First-principles data

With ωB97X-D3(BJ), we obtain for the gas-phase conversion of PtF6 to Pt(OOH)F5 via protonolysis by H2O2 with release of HF a ΔS_act at 298 K and 1 bar (triplet PES, separated reactants as reference) of -115.8 J/(mol K) and a ΔZPE‡ relative to separated reactants (triplet path) of -3.3 kJ mol⁻¹. With ωB97X-D3(BJ), we obtain for gas-phase Cl2 activation by MoCl4 through oxidative addition to yield MoCl6 a ΔS_act at 298 K and 1 bar (triplet PES, separated reactants as reference) of -149.8 J/(mol K) and a ΔZPE‡ relative to separated reactants (triplet path) of 2.5 kJ mol⁻¹. Calculations on the gas-phase formation of IrH(acac)Br(CO)2 from Ir(acac)(CO)2 and HBr via oxidative addition (acac: acetylacetonate) with ωB97X-D3(BJ) yield an activation entropy at 298 K and 1 bar relative to the separated reactants on the singlet surface of -142.3 J/(mol K) and a ΔZPVE from the separated reactants to the singlet TS of 1.8 kJ mol⁻¹. Calculations on the gas-phase protolysis GeH4 + H2O2 → GeH3OOH + H2 with ωB97X-D3(BJ) yield an activation entropy at 298 K and 1 bar relative to the separated reactants on the singlet surface of -126.7 J/(mol K) and a ΔZPVE from the separated reactants to the singlet TS of -6.9 kJ mol⁻¹. Calculations on the gas-phase oxidative addition TaHCp2 + H2O → TaH2Cp2(OH) with ωB97X-D3(BJ) yield an activation entropy at 298 K and 1 bar relative to the separated reactants on the singlet surface of -164.3 J/(mol K) and a ΔZPVE from the separated reactants to the singlet TS of 1.7 kJ mol⁻¹. With ωB97X-D3(BJ), we obtain for the homogeneous gas reaction in which SiHCl2CH3 and Al(CH3)3 swap ligands to yield SiCl2(CH3)2 and AlH(CH3)2 an activation entropy at 298 K and 1 bar relative to the separated reactants on the singlet surface of -198.0 J/(mol K) and a ΔZPVE from the separated reactants to the singlet TS of 11.6 kJ mol⁻¹. With ωB97X-D3(BJ), we obtain for the gas-phase protolysis RuH(O)F3 + H2 → RuH2(O)F2 + HF (remark: a species has a lower, rearranged form) an activation entropy at 298 K and 1 bar relative to the separated reactants on the singlet surface of -117.9 J/(mol K) and a ΔZPVE from the separated reactants to the singlet TS of 12.1 kJ mol⁻¹. Calculations on the gas-phase protolysis Ni(dmap)2 + N2H4 → Ni(NH2NH)(dmap) + Hdmap (Hdmap: 1-dimethylamino-2-propanol, dmap: 1-dimethylamino-2-propoxide) with ωB97X-D3(BJ) (remark: spin-contaminated) yield an activation entropy at 298 K and 1 bar relative to the separated reactants on the singlet surface of -160.5 J/(mol K) and a ΔZPVE from the separated reactants to the singlet TS of -8.1 kJ mol⁻¹.